Calculated properties

GW (G0W0 from r2SCAN) run on NaBF4 (space group P212121, no. 19) finished: theoretical band-gap energy = 13.94 eV
HSE06 hybrid DFT run on ZnMn4MgAs4 (space group I-42m, no. 121) finished: theoretical band-gap energy = 0.92 eV
HSE06 hybrid DFT run on Mg2NaKF6 (space group Fm-3m, no. 225) finished: theoretical band-gap energy = 8.69 eV
DFT (PBE) run on PbCl4 (space group C2/c) finished: theoretical band-gap energy = 2.13 eV